[B2GP-PLYP-D3(BJ)//ωB97X-D3(BJ)] the gas-phase dissociative electron attachment e⁻ + Hf(NEtMe)4 → Hf(NEtMe)3 + NEtMe⁻ (remark: not checked against measurements): thermochemical threshold energy at 0 K = 3.64 eV
[DFT-PBEsol] tantalum (Ta) (space group Im-3m), Al randomly substituted for Ta, 6.0 per 100 lattice sites: density = 16.4 g/cm³, volume change from the perfect crystal with as many sites (uncertain by 0.5 points or more) = -0.6 %
[CCSD(T)//ωB97X-D3(BJ)] reaction of SiHCl3 with HN(CH3)2 to form SiCl3N(CH3)2 and H2 in the gas phase: reaction enthalpy at 298 K = -67.6 kJ/mol
[ωB97M-V//ωB97X-D3(BJ)] gas-phase dissociative ionization e⁻ + CuCp(CNMe) → CuCp + CNMe⁺ + 2 e⁻, CNMe: methyl isocyanide (remark: not checked against measurements): thermochemical threshold energy at 0 K = 13.44 eV
[r2SCAN+rVV10 with HSE06 band edges] γ-indium monoselenide (space group R3m), germanium dopant on a selenium site, on the 3a site with 3 In neighbours at a mean 2.65 Å (remark: a further charge may be stable): highest stable charge = 0.00 e
[HSE06//r2SCAN+rVV10] rearranged form of α-cristobalite SiO2(101) with NH2, 1.63 nm² cell (remark: the surface is metastable, as it has a lower form): highest occupied level of the slab's upper half (relative to vacuum) = -6.72 eV, lowest unoccupied level of the slab's upper half (relative to vacuum) = -0.58 eV
[DFT-PBEsol] layered hexagonal (held flat) GaN with Nd on 8.33% of the cation sites, stress-free, one quasi-random Ga44Nd4N48 cell (remark: not checked against measurements): energy relative to the wurtzite phase = 403.6 meV per formula unit
[DFT-PBEsol] zinc- and hafnium-codoped wurtzite Al0.75Sc0.25N, with 2.08% and 2.08% of cation sites occupied, respectively, stress-free, one quasi-random Al34Sc12HfZnN48 cell, single domain (remark: not checked against measurements): elastic constant C11 = 305 GPa, elastic constant C12 = 145 GPa, elastic constant C13 = 129 GPa, elastic constant C33 = 221 GPa, elastic constant C44 = 95 GPa
[optB88-vdW//rev-vdW-DF2] the reaction Si3H8* → SiH3SiH2* + SiH3* on Si-terminated CoSi2(111) (remark: not checked against measurements; an adsorbed state has a lower form, perhaps behind a barrier; a bond is so stretched that an adsorbate may be little more than its pieces): reaction energy (each species adsorbed separately) = -1.42 eV
[PBE0-D3(BJ)//ωB97X-D3(BJ)] the gas-phase dissociation CH2ClBr → CH2Br + Cl (remark: not checked against measurements): bond dissociation energy at 0 K = 3.34 eV
[rev-vdW-DF2//r2SCAN+rVV10] otherwise H-saturated 4H-SiC(0001), reaction C2H2(g) → C2H2* (addition to dangling bonds; one C atom bonds to each site) at two neighbouring top atoms (bare Si and bare Si), 0.98 nm² cell (remark: not checked against measurements; its electronic state is in doubt): reaction energy (from the separated reactants to the product) = -4.31 eV
[PBE0-D3(BJ)/SMD//B3LYP-D4] breaking of the Ge-Si bond in a cluster model of SiGe, GeH(OH)2-SiH3, on reaction with HF2⁻ in the aqueous phase, 3 further explicit waters, etchant at 1 mol/L, direct path with no adduct (remark: this method missed its lab check; the change with temperature is unreliable; ωB97M-V's barriers for Ge and SiGe are far above those from measured etch rates): log10 of the Eyring rate per bond in s⁻¹ (80 °C, 1 mol/L of etchant) = -9.6
[DFT-HSE06] wurtzite AlN (space group P63mc), interstitial Co, in the lowest form on its migration path (remark: not checked against measurements): relaxation volume (charge +1, Fermi level at the valence band top) = 8.2 Å³, relaxation volume (charge +1, Fermi level at the conduction band bottom) = 15.2 Å³
[DFT-HSE06] hafnium oxide (HfO2) (space group Pca21), complex of a nitrogen dopant on an oxygen site and a titanium dopant on a hafnium site, in its lowest form at each charge (remark: its two charges lie on unlike sites or axes; not checked against measurements): transition level above the valence band top at a hydrostatic volume change of -1.5% (+1/-1) = 2.130 eV, transition level above the valence band top at a hydrostatic volume change of +1.5% (+1/-1) = 2.132 eV, transition level above the valence band top at -2% biaxial strain in the (001) plane (+1/-1) = 2.129 eV, transition level above the valence band top at +2% biaxial strain in the (001) plane (+1/-1) = 2.099 eV, transition level above the valence band top at -1% strain under uniaxial stress along [100] (+1/-1) = 2.145 eV, transition level above the valence band top at +1% strain under uniaxial stress along [100] (+1/-1) = 2.116 eV
[r2SCAN+rVV10] InN(0001)-(2×2)-In_ad, clean surface, neutral Ga atom on In's site, 1.30 nm² cell (remark: its electronic state is in doubt): mean length of the Ga atom's bonds to the host (in an adatom's place) = 2.65 Å, mean length of the Ga atom's bonds to the host (in the top atomic layer (a threefold site)) = 1.91 Å, mean length of the Ga atom's bonds to the host (in the third atomic layer) = 1.97 Å
[optB88-vdW//rev-vdW-DF2] an adlayer of N(CH3)2 on Mo/Si-terminated tetragonal MoSi2(110), 1.25 nm² cell (remark: not checked against measurements): mean formation energy per adsorbate (0.8 per nm², against CH4(g), NH3(g) and H2(g)) = 1.00 eV, mean formation energy per adsorbate (1.6 per nm², against CH4(g), NH3(g) and H2(g)) = 1.06 eV, mean formation energy per adsorbate (2.4 per nm², against CH4(g), NH3(g) and H2(g)) = 1.03 eV, mean formation energy per adsorbate (3.2 per nm², against CH4(g), NH3(g) and H2(g)) = 1.04 eV, mean formation energy per adsorbate (4.0 per nm², against CH4(g), NH3(g) and H2(g)) = 1.15 eV, mean formation energy per adsorbate (4.8 per nm², against CH4(g), NH3(g) and H2(g)) = 1.27 eV
[HSE06 on r2SCAN geometries] amorphous In-Ga-Zn oxide (In:Ga:Zn = 5:1:6), In atom (bonded to 5 O; 3.47 Å from the defect) at interstitial H (charge -1; as a hydroxyl; nearest metals In at 2.2 Å, Zn at 2.4 Å, Zn at 2.5 Å, In at 2.5 Å and In at 2.9 Å) (remark: such values missed their lab check, which had only other elements; a learned potential made the glass; metals trap two of the electrons, and in HSE06 such forms are almost never as stable as charge +1; includes a lasting rearrangement of the glass): quadrupole coupling C_Q of ¹¹⁵In = 105 MHz
[ωB97M-V//ωB97X-D3(BJ)] gas-phase dissociation MgCpH → MgH + Cp (remark: not checked against measurements): bond dissociation energy at 0 K = 3.71 eV
[RPBE] asymmetric 26.5° grain boundary (7 -12 4)/(-13 -6 2) (Σ19) in fcc Cu (remark: not checked against measurements; may depend on the cell's size): grain boundary energy = 0.82 J/m²
[r2SCAN+rVV10] InMe3 adsorbed on bare α-Al2O3(0001), coverage 0.73 per nm², intact (remark: at best metastable, as a reacted form is lower in r2SCAN+rVV10): net Bader charge on the adsorbate = 0.03 e, vacuum level shift on adsorption = -1.03 eV
[DFT-r2SCAN] a-In–Ga–Zn–O with cation ratio In:Ga:Zn = 1:1:2, Zn atom (bonded to 4 O; to 5 O without the defect; 2.23 Å from the defect) at interstitial H (charge +1; as a hydroxyl; nearest metals Zn at 2.2 Å, Zn at 2.4 Å, Zn at 2.5 Å, Ga at 2.5 Å and In at 2.7 Å) (remark: not checked against measurements; a learned potential made the glass; without the cell's charged background, about 0.2 eV higher per unit of positive charge; with the core hole its sign may differ): initial-state Zn 1s binding-energy shift (relative to its element's mean in the defect-free film) = 0.04 eV, initial-state Zn 1s binding-energy shift (relative to the same atom without the defect) = 0.32 eV
[r2SCAN with semicore states] amorphous indium zinc oxide with an atomic In:Zn ratio of 5:1, Zn atom (bonded to 4 O at 1.93 to 2.07 Å), defect-free, quenched sample 2 (remark: such values missed their lab check; a learned potential made the glass; the sign means little, as η is near 1): quadrupole coupling C_Q of ⁶⁷Zn = 20.8 MHz
[ωB97X-D3(BJ)] gaseous PbOCl2⁻, doublet, anion of: dichlorooxolead: Pb-O distance = 2.158 Å, Pb-Cl distance (center to ligand) = 2.556 Å, Cl-Pb-Cl angle = 97 degrees, Cl-Pb-O angle = 98 degrees
[r2SCAN+rVV10] shorted metal-ferroelectric-metal structure of Pca2_1 Hf0.5Zr0.5O2(111) with Ru(0001) as top and bottom electrodes, 6 cation planes thick, ordered alloy, hcp Ru strained to fit the film, abrupt single-domain model, polarization counted from cubic fluorite, with Y in place of all the outermost cations and 1/2 O removed for each outermost cation at its top interface, polarized toward the top interface, at the interface that the polarization points away from (remark: not checked against measurements): distance from the film's outermost cations to the electrode's first plane = 2.89 Å, buckling of the electrode's first plane = 0.15 Å, Bader charge of the nearer half of the electrode = 1.34 e/nm², mean Bader charge of the film's outermost O = -1.24 e, greatest height of the film's O beyond its outermost cations = 0.98 Å
[LAK on r2SCAN geometries] a-In–Ga–Zn–O with cation ratio In:Ga:Zn = 1:3:6, Zn atom (bonded to 4 O; 3.60 Å from the defect) at an O vacancy (charge 0; the missing O was bonded to 2 Ga and 2 Zn; nearest metals Ga at 1.4 Å, Ga at 1.6 Å, Zn at 2.1 Å, Zn at 2.5 Å and Zn at 3.3 Å) (remark: such values missed their lab check; a learned potential made the glass): quadrupole coupling C_Q of ⁶⁷Zn = -14.1 MHz
[ωB97X-D3(BJ)] gaseous MoCl2(CO)3⁺, doublet, cation of: tricarbonyldichloromolybdenum: zero-point energy = 0.729 eV
[ωB97X-D3(BJ)] gaseous SrF2⁺, doublet, cation of: strontium difluoride: harmonic wavenumber (mode 1 of 3 in ascending order) = 278 cm-1, harmonic wavenumber (mode 2 of 3 in ascending order) = 356 cm-1, harmonic wavenumber (mode 3 of 3 in ascending order) = 489 cm-1
[harmonic transition-state theory on r2SCAN+rVV10//rev-vdW-DF2] reaction Ti(CH3CH(CH3)O)* + H* → Ti* + CH3CH(CH3)OH* on N/Ti-terminated TiN(100) (remark: the same calculation in rev-vdW-DF2 missed its lab check on barriers; the saddle is only one stage's, and another may be higher; DFT didn't follow the whole path): log10 of the forward rate constant in s⁻¹ (200 °C, per site at unit coverages) = -9.1, log10 of the forward rate constant in s⁻¹ (300 °C, per site at unit coverages) = -5.3, log10 of the forward rate constant in s⁻¹ (400 °C, per site at unit coverages) = -2.6, log10 of the backward rate constant in s⁻¹ (300 °C, per site at unit coverages) = 12.8
[r2SCAN+rVV10] OH-covered a-InGaZnO4 with 6.9 OH sites per nm², reaction O-H* + SiCl4 → O-SiCl3* + HCl (first ligand exchange), 1.16 nm² cell (remark: one patch of a glass that a learned potential made): length of the new Si-O bond in the product = 1.58 Å
[DFT-r2SCAN] amorphous In-Ga-Zn oxide (In:Ga:Zn = 2:1:2), O atom (neighbours Ga at 1.78 Å (which has 4 O), Ga at 1.91 Å (5 O), In at 2.15 Å (6 O)), defect-free, quenched sample 4 (remark: not checked against measurements; a learned potential made the glass): initial-state O 1s binding-energy shift (relative to its element's mean in the defect-free film) = -0.49 eV
[DFT-r2SCAN] wurtzite gallium nitride (space group P63mc), complex of a boron dopant on a gallium site and the hydrogen interstitial, charge +1, Cs symmetry, local vibrational mode: the 6th highest of 13, a bend or wag of H across its bond to N (remark: may lie within the host's longitudinal optical band): isotope shift of the harmonic wavenumber (¹⁰B in place of ¹¹B at the defect's B) = 1.8 cm-1, isotope shift of the harmonic wavenumber (¹⁵N in place of ¹⁴N at an N 1.01 Å from the defect's H) = -6.5 cm-1
[DFT-r2SCAN] diamond (carbon), complex of a carbon self-interstitial and a carbon self-interstitial, charge +1, C2h symmetry, local vibrational mode: the 3rd highest of 5 found about its light atoms, shared by the defect's C and C (remark: the defect has a further local mode, which wasn't calculated): isotope shift of the harmonic wavenumber (¹³C in place of ¹²C at both of the defect's C) = -49.1 cm-1